DFT-PBE run on rhombohedral yttrium aluminum indium nitride (YAlIn2N4) (No. 166) (remark: doubtful: it includes the strain energy of another functional's geometry) finished: mixing enthalpy with respect to R-3m YIn3N4 and R-3m YAl3N4 = 75.22 meV per atom